Relaxed structures from a DFT study of these cases:
- C on N's site with added H near the interface of pseudomorphic Al0.25Ga0.75N on GaN(0001)
- C on N's site near the interface of pseudomorphic Al0.25Ga0.75N on GaN(0001)

They can include metastable forms and reference structures, such as a clean host or a free molecule. Learned potentials proposed many of the starting structures, and made any amorphous part.

A periodic cell (Al20CGa140HN159, charge +4), relaxed in r2SCAN:
321
Lattice="12.7344 0 0 0 11.0283 0 0 0 25.7721" pbc="T T T"
N 3.178 1.843 0.671
N 6.362 1.844 0.716
N 9.546 1.843 0.67
N 12.729 1.844 0.715
N 1.584 4.599 0.715
N 4.771 4.599 0.717
N 7.952 4.599 0.716
N 11.138 4.599 0.715
N 3.178 7.359 0.717
N 6.362 7.357 0.673
N 9.545 7.359 0.714
N 12.728 7.357 0.67
N 1.587 10.113 0.716
N 4.768 10.113 0.716
N 7.955 10.113 0.716
N 11.135 10.113 0.713
Ga 1.592 0.926 1.336
Ga 4.765 0.926 1.336
Ga 7.96 0.926 1.336
Ga 11.133 0.925 1.335
Ga 3.178 3.674 1.335
Ga 6.363 3.68 1.347
Ga 9.546 3.674 1.335
Ga 12.729 3.68 1.346
Ga 1.581 6.44 1.335
Ga 4.776 6.44 1.336
Ga 7.95 6.44 1.336
Ga 11.143 6.44 1.335
Ga 3.179 9.194 1.347
Ga 6.363 9.188 1.336
Ga 9.547 9.194 1.346
Ga 12.729 9.188 1.335
N 1.587 0.923 3.294
N 4.767 0.923 3.294
N 7.954 0.923 3.294
N 11.133 0.922 3.293
N 3.177 3.676 3.294
N 6.36 3.679 3.301
N 9.544 3.676 3.293
N 12.727 3.679 3.3
N 1.583 6.437 3.293
N 4.771 6.437 3.294
N 7.95 6.437 3.294
N 11.137 6.437 3.293
N 3.177 9.193 3.301
N 6.36 9.191 3.294
N 9.544 9.192 3.3
N 12.727 9.191 3.293
Ga 3.174 1.841 3.933
Ga 6.358 1.84 3.93
Ga 9.541 1.841 3.933
Ga 12.724 1.84 3.93
Ga 1.583 4.598 3.929
Ga 4.765 4.598 3.93
Ga 7.951 4.599 3.93
Ga 11.131 4.599 3.93
Ga 3.174 7.353 3.929
Ga 6.358 7.355 3.934
Ga 9.541 7.354 3.931
Ga 12.724 7.355 3.932
Ga 1.581 10.113 3.93
Ga 4.767 10.113 3.93
Ga 7.949 10.113 3.93
Ga 11.133 10.113 3.93
N 3.18 1.837 5.887
N 6.363 1.837 5.885
N 9.546 1.838 5.886
N 12.73 1.837 5.885
N 1.588 4.595 5.885
N 4.771 4.594 5.885
N 7.955 4.595 5.885
N 11.137 4.595 5.884
N 3.18 7.35 5.884
N 6.364 7.351 5.887
N 9.546 7.351 5.885
N 12.73 7.35 5.885
N 1.587 10.108 5.884
N 4.773 10.108 5.885
N 7.955 10.108 5.884
N 11.138 10.108 5.883
Ga 1.588 0.917 6.522
Ga 4.774 0.917 6.523
Ga 7.956 0.917 6.523
Ga 11.139 0.916 6.522
Ga 3.181 3.675 6.523
Ga 6.365 3.675 6.523
Ga 9.548 3.675 6.525
Ga 12.73 3.675 6.521
Ga 1.589 6.432 6.522
Ga 4.773 6.431 6.523
Ga 7.957 6.431 6.526
Ga 11.139 6.431 6.524
Ga 3.181 9.187 6.52
Ga 6.366 9.188 6.523
Ga 9.548 9.188 6.525
Ga 12.73 9.188 6.521
N 1.585 0.915 8.475
N 4.771 0.915 8.476
N 7.954 0.915 8.475
N 11.135 0.915 8.473
N 3.179 3.674 8.476
N 6.363 3.674 8.476
N 9.545 3.673 8.476
N 12.727 3.675 8.474
N 1.587 6.431 8.474
N 4.771 6.431 8.476
N 7.954 6.429 8.477
N 11.136 6.43 8.476
N 3.18 9.185 8.473
N 6.364 9.186 8.475
N 9.545 9.187 8.478
N 12.726 9.185 8.472
Ga 3.176 1.834 9.108
Ga 6.363 1.835 9.113
Ga 9.543 1.836 9.115
Ga 12.721 1.836 9.107
Ga 1.583 4.594 9.111
Ga 4.77 4.594 9.114
Ga 7.953 4.593 9.12
Ga 11.132 4.593 9.118
Ga 3.177 7.347 9.117
Ga 6.362 7.349 9.117
Ga 9.543 7.348 9.119
Ga 12.726 7.348 9.114
Ga 1.583 10.101 9.106
Ga 4.77 10.103 9.111
Ga 7.952 10.107 9.118
Ga 11.135 10.107 9.116
N 3.176 1.831 11.065
N 6.366 1.832 11.066
N 9.544 1.834 11.064
N 12.72 1.836 11.058
N 1.585 4.595 11.064
N 4.772 4.593 11.067
N 7.954 4.59 11.073
N 11.134 4.592 11.07
N 3.18 7.343 11.069
N 6.364 7.346 11.066
N 9.546 7.345 11.07
N 12.729 7.345 11.064
N 1.585 10.094 11.057
N 4.775 10.098 11.062
N 7.953 10.106 11.07
N 11.14 10.106 11.068
Ga 1.57 0.903 11.67
Ga 4.78 0.906 11.688
Ga 7.958 0.914 11.713
Ga 11.133 0.914 11.71
Ga 3.178 3.679 11.69
Ga 6.363 3.67 11.707
Ga 9.546 3.669 11.715
Ga 12.728 3.673 11.699
Ga 1.586 6.431 11.713
Ga 4.774 6.43 11.713
Ga 7.955 6.428 11.716
Ga 11.139 6.428 11.714
Ga 3.182 9.183 11.698
Ga 6.367 9.181 11.713
Ga 9.548 9.184 11.702
Ga 12.728 9.18 11.709
N 1.573 0.908 13.623
N 4.737 0.922 13.643
N 3.167 3.638 13.648
N 12.728 3.675 13.646
N 3.18 9.187 13.645
N 9.546 9.185 13.647
N 7.982 0.931 13.671
N 11.1 0.932 13.665
N 9.542 3.637 13.671
N 6.352 3.667 13.656
N 1.556 6.448 13.67
N 4.799 6.446 13.671
N 7.923 6.443 13.671
N 11.166 6.446 13.67
N 6.364 9.149 13.67
N 12.725 9.147 13.665
Al 3.127 1.8 14.133
Ga 6.36 1.824 14.29
Al 9.543 1.835 14.276
Ga 12.715 1.836 14.278
Ga 1.583 4.594 14.292
Ga 4.76 4.595 14.294
Ga 7.949 4.589 14.293
Ga 11.132 4.592 14.29
Ga 3.176 7.348 14.291
Al 6.364 7.345 14.276
Ga 9.544 7.346 14.291
Al 12.725 7.347 14.275
Ga 1.58 10.093 14.279
Ga 4.773 10.102 14.289
Ga 7.956 10.102 14.29
Ga 11.136 10.106 14.287
H 4.116 2.357 15.675
N 9.557 1.84 16.17
N 0.007 1.88 16.235
C 3.258 1.892 16.174
N 1.538 4.614 16.249
N 7.922 4.572 16.248
N 11.166 4.58 16.244
N 6.373 7.347 16.17
N 3.18 7.391 16.246
N 9.548 7.387 16.245
N 12.725 7.366 16.169
N 1.627 10.096 16.235
N 4.764 10.06 16.249
N 7.995 10.091 16.246
N 11.113 10.097 16.242
N 6.372 1.859 16.257
N 4.796 4.594 16.257
Ga 1.606 0.926 16.823
Al 12.727 3.686 16.847
Ga -0.001 9.193 16.85
Al 3.186 9.187 16.848
Al 9.557 9.189 16.847
Ga 4.826 0.844 16.929
Ga 7.983 0.92 16.854
Ga 11.143 0.925 16.85
Al 6.361 3.676 16.857
Ga 9.548 3.67 16.852
Ga 3.143 3.751 16.927
Ga 4.785 6.449 16.856
Ga 7.956 6.43 16.853
Ga 11.146 6.439 16.852
Ga 1.573 6.464 16.857
Ga 6.39 9.165 16.856
N 12.733 3.686 18.741
N 3.184 9.198 18.741
N 9.55 9.196 18.74
N 7.995 0.943 18.811
N 11.114 0.946 18.805
N 1.635 0.952 18.785
N 9.548 3.644 18.809
N 6.361 3.68 18.75
N 1.553 6.467 18.813
N 4.806 6.464 18.813
N 7.925 6.455 18.81
N 11.172 6.459 18.808
N 0 9.165 18.806
N 6.37 9.155 18.813
N 4.76 0.929 18.859
N 3.176 3.673 18.862
Al 9.555 1.844 19.412
Ga 0.004 1.852 19.406
Al 3.187 1.851 19.413
Ga 6.382 1.854 19.432
Ga 1.567 4.614 19.436
Ga 4.787 4.61 19.433
Ga 7.953 4.597 19.416
Ga 11.142 4.599 19.413
Ga 3.178 7.364 19.418
Al 6.368 7.354 19.417
Ga 9.548 7.363 19.413
Al 12.727 7.365 19.413
Ga 1.597 10.118 19.407
Ga 4.771 10.09 19.437
Ga 7.966 10.11 19.416
Ga 11.135 10.114 19.412
N 3.18 1.846 21.306
N 9.549 1.845 21.304
N 6.365 7.359 21.308
N 12.729 7.362 21.305
N 0 1.882 21.367
N 6.367 1.883 21.386
N 1.55 4.588 21.388
N 4.807 4.587 21.387
N 7.923 4.583 21.375
N 11.17 4.584 21.372
N 3.179 7.397 21.376
N 9.547 7.396 21.372
N 1.621 10.102 21.367
N 4.74 10.093 21.387
N 7.988 10.098 21.374
N 11.106 10.098 21.37
Ga 1.595 0.93 21.974
Ga 4.767 0.929 21.976
Ga 7.966 0.927 21.977
Ga 11.136 0.929 21.97
Ga 3.179 3.678 21.975
Al 6.366 3.685 21.982
Ga 9.547 3.676 21.973
Al 12.726 3.681 21.976
Ga 1.579 6.449 21.979
Ga 4.777 6.447 21.98
Ga 7.951 6.442 21.975
Ga 11.144 6.443 21.972
Al 3.176 9.196 21.978
Ga 6.369 9.187 21.979
Al 9.549 9.196 21.973
Ga 12.73 9.193 21.97
N 1.618 0.946 23.933
N 4.734 0.945 23.935
N 7.987 0.945 23.936
N 11.102 0.946 23.931
N 3.176 3.644 23.935
N 9.543 3.643 23.933
N 6.361 3.683 23.877
N 12.725 3.681 23.872
N 1.55 6.461 23.937
N 4.801 6.461 23.938
N 7.918 6.459 23.934
N 11.169 6.459 23.933
N 3.175 9.197 23.874
N 6.361 9.157 23.937
N 9.544 9.197 23.87
N 12.727 9.159 23.931
Al 3.175 1.845 24.539
Ga 6.36 1.848 24.531
Al 9.544 1.844 24.538
Ga 12.725 1.847 24.53
Ga 1.579 4.6 24.529
Ga 4.77 4.6 24.531
Ga 7.949 4.6 24.531
Ga 11.137 4.6 24.529
Ga 3.174 7.363 24.532
Al 6.36 7.357 24.541
Ga 9.543 7.362 24.529
Al 12.725 7.36 24.538
Ga 1.585 10.114 24.53
Ga 4.763 10.114 24.53
Ga 7.956 10.113 24.531
Ga 11.131 10.114 24.527

A periodic cell (Al20CGa140HN159, charge +4), relaxed in r2SCAN:
321
Lattice="12.7344 0 0 0 11.0283 0 0 0 25.7721" pbc="T T T"
N 0.002 1.84 0.715
N 3.186 1.838 0.672
N 6.369 1.84 0.716
N 9.553 1.838 0.671
N 1.592 4.594 0.716
N 4.779 4.594 0.716
N 7.959 4.595 0.716
N 11.146 4.594 0.715
N 0.002 7.352 0.671
N 3.185 7.354 0.717
N 6.37 7.352 0.672
N 9.553 7.354 0.714
N 1.595 10.109 0.716
N 4.775 10.109 0.716
N 7.962 10.109 0.715
N 11.143 10.109 0.714
Ga 1.602 0.922 1.338
Ga 4.774 0.922 1.338
Ga 7.969 0.922 1.336
Ga 11.142 0.922 1.336
Ga 0.005 3.676 1.348
Ga 3.188 3.67 1.338
Ga 6.372 3.676 1.349
Ga 9.555 3.67 1.336
Ga 1.591 6.435 1.337
Ga 4.785 6.436 1.338
Ga 7.959 6.436 1.337
Ga 11.152 6.436 1.336
Ga 0.004 9.184 1.336
Ga 3.188 9.19 1.349
Ga 6.372 9.184 1.337
Ga 9.555 9.19 1.346
N 1.59 0.922 3.295
N 4.77 0.922 3.295
N 7.957 0.922 3.293
N 11.137 0.921 3.293
N 3.18 3.675 3.295
N 6.363 3.677 3.302
N 9.547 3.675 3.293
N 12.731 3.677 3.301
N 1.586 6.434 3.294
N 4.774 6.435 3.295
N 7.954 6.435 3.293
N 11.141 6.435 3.292
N 3.18 9.191 3.301
N 6.364 9.189 3.293
N 9.547 9.191 3.298
N 12.73 9.188 3.292
Ga 3.177 1.839 3.937
Ga 6.361 1.838 3.932
Ga 9.544 1.839 3.933
Ga 12.728 1.838 3.932
Ga 1.587 4.596 3.933
Ga 4.768 4.596 3.933
Ga 7.954 4.597 3.932
Ga 11.135 4.596 3.931
Ga 3.177 7.351 3.931
Ga 6.361 7.352 3.934
Ga 9.544 7.352 3.93
Ga 12.728 7.352 3.934
Ga 1.584 10.11 3.93
Ga 4.77 10.111 3.931
Ga 7.952 10.111 3.929
Ga 11.136 10.11 3.929
N 3.179 1.839 5.89
N 6.363 1.839 5.886
N 9.546 1.84 5.884
N 12.73 1.839 5.885
N 1.589 4.595 5.887
N 4.77 4.595 5.888
N 7.955 4.596 5.884
N 11.138 4.596 5.883
N 3.18 7.35 5.884
N 6.363 7.352 5.886
N 9.547 7.353 5.882
N 12.73 7.351 5.885
N 1.586 10.11 5.883
N 4.772 10.11 5.884
N 7.955 10.11 5.882
N 11.137 10.11 5.881
Ga 1.589 0.918 6.523
Ga 4.775 0.918 6.523
Ga 7.958 0.919 6.521
Ga 11.14 0.918 6.521
Ga 3.182 3.677 6.528
Ga 6.367 3.677 6.524
Ga 9.55 3.676 6.524
Ga 12.733 3.678 6.524
Ga 1.59 6.432 6.525
Ga 4.774 6.433 6.525
Ga 7.959 6.433 6.524
Ga 11.14 6.433 6.523
Ga 3.182 9.189 6.518
Ga 6.367 9.19 6.521
Ga 9.549 9.19 6.523
Ga 12.73 9.189 6.52
N 1.583 0.917 8.476
N 4.769 0.917 8.478
N 7.953 0.919 8.472
N 11.132 0.918 8.47
N 3.177 3.676 8.488
N 6.361 3.679 8.479
N 9.544 3.676 8.474
N 12.728 3.68 8.478
N 1.584 6.431 8.478
N 4.77 6.432 8.479
N 7.954 6.433 8.473
N 11.133 6.433 8.473
N 3.177 9.186 8.468
N 6.364 9.189 8.471
N 9.543 9.19 8.475
N 12.723 9.188 8.468
Ga 3.174 1.831 9.103
Ga 6.364 1.838 9.107
Ga 9.542 1.839 9.112
Ga 12.718 1.838 9.104
Ga 1.581 4.597 9.115
Ga 4.771 4.598 9.114
Ga 7.955 4.598 9.115
Ga 11.131 4.598 9.114
Ga 3.175 7.351 9.112
Ga 6.364 7.353 9.11
Ga 9.543 7.352 9.116
Ga 12.722 7.351 9.11
Ga 1.58 10.099 9.1
Ga 4.768 10.102 9.103
Ga 7.951 10.111 9.114
Ga 11.133 10.11 9.112
N 1.579 10.091 11.049
N 3.174 1.825 11.076
N 6.367 1.838 11.061
N 9.542 1.84 11.062
N 12.716 1.838 11.055
N 1.593 4.592 11.089
N 4.766 4.595 11.087
N 7.957 4.598 11.068
N 11.134 4.597 11.067
N 3.177 7.348 11.066
N 12.725 7.347 11.059
N 6.365 7.351 11.06
N 9.545 7.351 11.068
N 4.772 10.097 11.056
N 7.951 10.113 11.066
N 11.136 10.111 11.065
Ga 3.182 3.661 11.637
Ga 1.556 0.894 11.662
Ga 4.789 0.9 11.67
Ga 7.959 0.919 11.709
Ga 11.128 0.918 11.707
Ga 6.374 3.674 11.696
Ga 9.547 3.675 11.707
Ga 12.719 3.671 11.695
Ga 1.583 6.445 11.704
Ga 4.774 6.448 11.702
Ga 7.956 6.435 11.71
Ga 11.136 6.433 11.71
Ga 3.175 9.188 11.693
Ga 6.368 9.186 11.703
Ga 9.545 9.19 11.698
Ga 12.72 9.182 11.701
N 1.561 0.888 13.606
N 4.769 0.903 13.625
N 6.372 3.677 13.643
N 12.721 3.674 13.642
N 3.175 9.196 13.642
N 9.542 9.193 13.643
N 7.98 0.945 13.669
N 11.1 0.94 13.666
N 9.546 3.64 13.665
N 3.176 3.697 13.714
N 11.163 6.447 13.668
N 1.548 6.483 13.661
N 4.81 6.491 13.659
N 7.924 6.452 13.669
N 12.709 9.15 13.659
N 6.373 9.162 13.662
Al 3.151 1.64 14.168
Ga 6.359 1.84 14.288
Al 9.543 1.842 14.272
Ga 12.72 1.834 14.283
Ga 7.972 4.599 14.29
Ga 11.125 4.595 14.29
Ga 1.498 4.669 14.293
Ga 4.871 4.684 14.295
Ga 3.177 7.365 14.294
Al 6.38 7.373 14.275
Ga 9.546 7.355 14.288
Al 12.709 7.362 14.275
Ga 1.56 10.076 14.286
Ga 4.782 10.086 14.286
Ga 7.958 10.118 14.287
Ga 11.128 10.114 14.285
H 3.219 3.375 14.71
C 3.173 1.886 16.111
N 9.552 1.842 16.169
N 0.005 1.87 16.237
N 6.364 1.881 16.241
N 1.566 4.596 16.242
N 4.831 4.622 16.241
N 7.937 4.582 16.243
N 11.181 4.572 16.244
N 12.728 7.346 16.168
N 3.186 7.394 16.245
N 6.374 7.371 16.168
N 9.553 7.388 16.243
N 1.604 10.069 16.24
N 4.742 10.097 16.241
N 7.989 10.1 16.242
N 11.108 10.091 16.241
Al 9.551 9.188 16.849
Ga 1.608 0.891 16.859
Ga 4.78 0.919 16.887
Ga 7.974 0.92 16.86
Ga 11.137 0.913 16.856
Al 0.012 3.674 16.855
Ga 3.22 3.7 16.905
Al 6.376 3.692 16.855
Ga 9.559 3.673 16.858
Ga 7.959 6.442 16.856
Ga 11.148 6.431 16.855
Ga 1.589 6.456 16.863
Ga 4.791 6.467 16.865
Al 3.177 9.191 16.853
Ga 6.38 9.191 16.863
Ga 12.722 9.173 16.859
N 0.007 3.678 18.742
N 6.369 3.683 18.743
N 3.183 9.194 18.742
N 9.55 9.194 18.739
N 1.622 0.931 18.817
N 4.756 0.936 18.824
N 7.994 0.943 18.807
N 11.113 0.94 18.805
N 9.554 3.642 18.809
N 3.193 3.661 18.84
N 1.561 6.459 18.812
N 4.812 6.463 18.814
N 7.928 6.457 18.808
N 11.176 6.453 18.808
N 6.369 9.16 18.81
N 12.732 9.152 18.81
Ga 0 1.849 19.419
Al 3.181 1.845 19.417
Al 9.554 1.845 19.416
Ga 6.374 1.857 19.427
Ga 1.583 4.603 19.428
Ga 4.793 4.607 19.435
Ga 7.958 4.598 19.418
Ga 11.151 4.595 19.417
Ga 3.184 7.363 19.424
Al 6.371 7.357 19.42
Ga 9.552 7.361 19.416
Al 12.731 7.353 19.418
Ga 1.595 10.103 19.424
Ga 4.767 10.102 19.428
Ga 7.966 10.111 19.42
Ga 11.136 10.108 19.418
N 3.187 1.84 21.305
N 9.555 1.839 21.303
N 0.003 7.353 21.306
N 6.372 7.356 21.307
N 0.004 1.876 21.373
N 6.372 1.879 21.378
N 1.562 4.579 21.38
N 4.816 4.581 21.385
N 7.932 4.578 21.373
N 11.18 4.577 21.373
N 3.187 7.391 21.377
N 9.555 7.391 21.372
N 1.627 10.09 21.378
N 4.745 10.091 21.378
N 7.995 10.093 21.373
N 11.113 10.092 21.372
Ga 1.602 0.922 21.977
Ga 4.774 0.924 21.978
Ga 7.971 0.923 21.978
Ga 11.141 0.922 21.976
Al 0.004 3.677 21.979
Ga 3.19 3.672 21.978
Al 6.375 3.68 21.983
Ga 9.556 3.671 21.975
Ga 1.589 6.44 21.98
Ga 4.787 6.442 21.982
Ga 7.958 6.439 21.977
Ga 11.152 6.437 21.975
Ga 0.002 9.182 21.977
Al 3.186 9.19 21.982
Ga 6.373 9.184 21.979
Al 9.555 9.19 21.975
N 1.627 0.94 23.934
N 4.743 0.94 23.935
N 7.995 0.94 23.934
N 11.11 0.94 23.933
N 3.185 3.637 23.935
N 9.552 3.637 23.933
N 0.001 3.676 23.873
N 6.37 3.677 23.876
N 1.559 6.454 23.937
N 4.811 6.455 23.938
N 7.926 6.454 23.934
N 11.178 6.453 23.933
N 0.001 9.151 23.935
N 3.184 9.191 23.876
N 6.369 9.152 23.935
N 9.552 9.191 23.87
Ga 0.001 1.842 24.531
Al 3.184 1.839 24.541
Ga 6.368 1.843 24.532
Al 9.552 1.839 24.54
Ga 1.589 4.594 24.531
Ga 4.78 4.594 24.532
Ga 7.957 4.595 24.532
Ga 11.146 4.594 24.53
Al 0 7.352 24.54
Ga 3.184 7.356 24.534
Al 6.368 7.353 24.542
Ga 9.551 7.356 24.529
Ga 1.595 10.108 24.532
Ga 4.773 10.108 24.532
Ga 7.963 10.108 24.53
Ga 11.139 10.108 24.53

A periodic cell (Al20CGa140HN159, charge +2), relaxed in r2SCAN:
321
Lattice="12.7344 0 0 0 11.0283 0 0 0 25.7721" pbc="T T T"
N 0.002 1.837 0.715
N 3.186 1.834 0.67
N 6.37 1.837 0.715
N 9.554 1.835 0.669
N 1.592 4.59 0.715
N 4.779 4.591 0.716
N 7.96 4.591 0.714
N 11.146 4.59 0.713
N 0.002 7.348 0.672
N 3.186 7.349 0.718
N 6.369 7.349 0.67
N 9.553 7.351 0.714
N 1.596 10.105 0.716
N 4.777 10.105 0.718
N 7.963 10.105 0.715
N 11.143 10.106 0.716
Ga 1.6 0.919 1.338
Ga 4.773 0.919 1.337
Ga 7.967 0.919 1.337
Ga 11.14 0.919 1.338
Ga 0.002 3.673 1.349
Ga 3.186 3.667 1.337
Ga 6.37 3.673 1.348
Ga 9.553 3.667 1.336
Ga 1.589 6.432 1.339
Ga 4.784 6.432 1.338
Ga 7.957 6.433 1.336
Ga 11.149 6.432 1.337
Ga 0.002 9.181 1.337
Ga 3.186 9.187 1.349
Ga 6.37 9.181 1.338
Ga 9.553 9.187 1.349
N 1.592 0.921 3.294
N 4.772 0.921 3.294
N 7.959 0.921 3.293
N 11.139 0.921 3.294
N 3.182 3.674 3.294
N 6.365 3.677 3.3
N 9.549 3.675 3.292
N 12.732 3.677 3.301
N 1.588 6.435 3.294
N 4.776 6.435 3.294
N 7.955 6.435 3.292
N 11.142 6.435 3.293
N 3.182 9.191 3.301
N 6.365 9.189 3.294
N 9.549 9.191 3.3
N 12.732 9.189 3.293
Ga 3.18 1.839 3.933
Ga 6.364 1.838 3.929
Ga 9.547 1.839 3.933
Ga 12.731 1.838 3.93
Ga 1.589 4.596 3.93
Ga 4.771 4.596 3.929
Ga 7.956 4.597 3.929
Ga 11.138 4.597 3.929
Ga 3.181 7.352 3.93
Ga 6.364 7.353 3.934
Ga 9.547 7.352 3.929
Ga 12.731 7.353 3.932
Ga 1.588 10.111 3.93
Ga 4.773 10.111 3.93
Ga 7.955 10.111 3.929
Ga 11.14 10.111 3.93
N 3.18 1.841 5.887
N 6.363 1.842 5.884
N 9.546 1.842 5.885
N 12.73 1.841 5.885
N 1.589 4.599 5.885
N 4.771 4.599 5.884
N 7.955 4.6 5.883
N 11.138 4.6 5.883
N 3.181 7.356 5.884
N 6.364 7.356 5.886
N 9.546 7.356 5.883
N 12.73 7.356 5.884
N 1.588 10.113 5.884
N 4.772 10.113 5.885
N 7.954 10.113 5.883
N 11.139 10.113 5.884
Ga 1.588 0.922 6.521
Ga 4.773 0.922 6.522
Ga 7.954 0.922 6.52
Ga 11.139 0.922 6.521
Ga 3.181 3.68 6.52
Ga 6.364 3.68 6.52
Ga 9.546 3.681 6.519
Ga 12.73 3.681 6.519
Ga 1.589 6.439 6.52
Ga 4.772 6.437 6.522
Ga 7.956 6.437 6.522
Ga 11.139 6.438 6.52
Ga 3.181 9.194 6.521
Ga 6.364 9.194 6.522
Ga 9.547 9.194 6.521
Ga 12.731 9.194 6.52
N 1.584 0.926 8.476
N 4.768 0.925 8.476
N 7.949 0.925 8.472
N 11.134 0.925 8.473
N 3.178 3.683 8.473
N 6.36 3.683 8.475
N 9.541 3.684 8.47
N 12.726 3.685 8.474
N 1.586 6.444 8.471
N 4.769 6.441 8.474
N 7.952 6.44 8.474
N 11.135 6.443 8.471
N 3.178 9.197 8.477
N 6.361 9.197 8.475
N 9.542 9.197 8.474
N 12.728 9.198 8.472
Ga 3.175 1.846 9.107
Ga 6.359 1.845 9.111
Ga 9.539 1.847 9.105
Ga 12.723 1.846 9.107
Ga 1.586 4.607 9.103
Ga 4.768 4.604 9.11
Ga 7.951 4.603 9.114
Ga 11.129 4.606 9.106
Ga 3.177 7.359 9.114
Ga 6.36 7.359 9.113
Ga 9.541 7.359 9.113
Ga 12.726 7.36 9.11
Ga 1.583 10.115 9.111
Ga 4.769 10.116 9.112
Ga 7.95 10.117 9.114
Ga 11.135 10.114 9.108
N 3.173 1.847 11.064
N 6.357 1.844 11.066
N 9.534 1.849 11.053
N 12.719 1.849 11.064
N 1.587 4.613 11.053
N 4.767 4.606 11.063
N 7.95 4.604 11.067
N 11.123 4.612 11.056
N 3.178 7.359 11.069
N 6.361 7.361 11.063
N 9.54 7.36 11.065
N 12.726 7.362 11.06
N 1.583 10.116 11.067
N 4.771 10.117 11.068
N 7.949 10.119 11.067
N 11.137 10.113 11.061
Ga 1.579 0.925 11.688
Ga 4.767 0.925 11.698
Ga 7.95 0.927 11.707
Ga 11.118 0.923 11.682
Ga 3.174 3.692 11.693
Ga 6.358 3.684 11.698
Ga 9.54 3.684 11.704
Ga 12.722 3.704 11.668
Ga 1.583 6.447 11.705
Ga 4.773 6.442 11.708
Ga 7.95 6.441 11.708
Ga 11.134 6.448 11.703
Ga 3.179 9.198 11.7
Ga 6.362 9.195 11.711
Ga 9.542 9.198 11.696
Ga 12.727 9.196 11.707
N 11.077 0.936 13.638
N 3.168 3.661 13.648
N 6.355 3.681 13.645
N 12.716 3.717 13.608
N 3.179 9.2 13.649
N 9.544 9.201 13.642
N 1.584 0.946 13.657
N 4.734 0.94 13.659
N 7.976 0.944 13.664
N 9.539 3.649 13.663
N 1.552 6.466 13.663
N 4.803 6.456 13.665
N 7.922 6.457 13.666
N 11.162 6.471 13.66
N 6.362 9.161 13.669
N 12.73 9.166 13.669
Al 3.16 1.855 14.231
Ga 12.677 1.874 14.168
Ga 6.357 1.844 14.287
Al 9.533 1.847 14.266
Ga 1.578 4.611 14.277
Ga 4.764 4.6 14.287
Ga 7.947 4.602 14.285
Ga 11.121 4.62 14.273
Ga 3.181 7.353 14.277
Al 6.363 7.357 14.273
Ga 9.54 7.364 14.283
Al 12.725 7.362 14.271
Ga 1.585 10.117 14.281
Ga 4.773 10.115 14.293
Ga 7.953 10.117 14.285
Ga 11.136 10.116 14.277
N 12.562 2.032 16.13
C 3.18 1.822 16.209
N 9.561 1.843 16.162
N 6.402 1.871 16.241
N 1.538 4.6 16.238
N 4.805 4.578 16.244
N 7.919 4.579 16.241
N 11.125 4.63 16.231
N 3.198 7.345 16.235
N 6.374 7.347 16.167
N 9.539 7.407 16.239
N 12.724 7.351 16.167
N 1.64 9.984 16.248
N 7.998 10.097 16.241
N 11.125 10.098 16.24
H 0.83 1.872 16.261
N 4.767 10.063 16.252
Al 6.364 3.672 16.844
Ga 9.536 3.675 16.845
Al 12.676 3.795 16.847
Ga 1.581 6.448 16.849
Ga 4.8 6.421 16.849
Ga 7.955 6.435 16.848
Al 3.234 9.109 16.846
Al 9.551 9.198 16.845
Ga 4.818 0.922 16.856
Ga 7.981 0.923 16.851
Ga 11.115 0.91 16.854
Ga 3.17 3.681 16.851
Ga 11.125 6.466 16.851
Ga 6.389 9.172 16.853
Ga 12.722 9.16 16.866
Ga 1.979 0.623 17.043
N 0 3.674 18.727
N 6.371 3.667 18.739
N 3.194 9.175 18.741
N 9.56 9.189 18.736
N 4.771 0.92 18.836
N 8.008 0.932 18.807
N 11.125 0.933 18.798
N 3.184 3.637 18.827
N 9.554 3.632 18.802
N 1.561 6.448 18.807
N 4.818 6.443 18.808
N 7.933 6.446 18.805
N 11.175 6.448 18.808
N 0.001 9.138 18.818
N 6.381 9.141 18.81
N 1.642 0.884 18.886
Ga 0.004 1.841 19.406
Al 3.216 1.838 19.436
Ga 6.389 1.838 19.422
Al 9.56 1.835 19.411
Ga 1.585 4.59 19.417
Ga 4.793 4.586 19.417
Ga 7.957 4.587 19.412
Ga 11.141 4.59 19.417
Ga 3.194 7.338 19.42
Al 6.377 7.343 19.414
Al 12.732 7.337 19.419
Ga 9.552 7.356 19.416
Ga 4.787 10.09 19.424
Ga 7.974 10.101 19.416
Ga 11.141 10.099 19.42
Ga 1.599 10.04 19.475
N 3.196 1.831 21.318
N 9.562 1.83 21.299
N 0.004 7.342 21.306
N 6.374 7.343 21.303
N 0.011 1.868 21.362
N 6.379 1.868 21.379
N 1.563 4.568 21.372
N 4.815 4.567 21.374
N 7.933 4.569 21.37
N 11.18 4.568 21.37
N 3.19 7.378 21.375
N 9.556 7.384 21.372
N 1.631 10.068 21.407
N 4.749 10.078 21.381
N 7.999 10.084 21.372
N 11.117 10.084 21.374
Ga 1.606 0.914 21.979
Ga 4.783 0.912 21.982
Ga 7.977 0.915 21.977
Ga 11.145 0.916 21.975
Al 0.004 3.668 21.975
Ga 3.19 3.665 21.981
Al 6.376 3.669 21.978
Ga 9.555 3.661 21.975
Ga 1.589 6.429 21.98
Ga 4.79 6.428 21.978
Ga 7.959 6.429 21.975
Ga 11.151 6.428 21.977
Al 3.197 9.174 21.993
Ga 6.377 9.173 21.978
Al 9.556 9.183 21.978
Ga 12.731 9.167 21.991
N 1.63 0.932 23.934
N 4.747 0.932 23.937
N 7.999 0.933 23.933
N 11.114 0.934 23.931
N 3.187 3.631 23.935
N 9.554 3.63 23.931
N 0.003 3.669 23.868
N 6.371 3.67 23.871
N 1.56 6.446 23.935
N 4.814 6.446 23.934
N 7.928 6.447 23.932
N 11.18 6.446 23.933
N 0.001 9.142 23.942
N 6.373 9.144 23.934
N 3.19 9.181 23.881
N 9.555 9.185 23.87
Ga 0.004 1.836 24.534
Al 3.188 1.831 24.542
Ga 6.373 1.836 24.533
Al 9.555 1.833 24.541
Ga 1.59 4.586 24.534
Ga 4.783 4.587 24.534
Ga 7.959 4.588 24.532
Ga 11.148 4.586 24.531
Al 0.002 7.344 24.545
Ga 3.188 7.346 24.537
Al 6.372 7.346 24.542
Ga 9.553 7.351 24.532
Ga 1.599 10.1 24.535
Ga 4.779 10.1 24.537
Ga 7.967 10.101 24.533
Ga 11.14 10.102 24.535
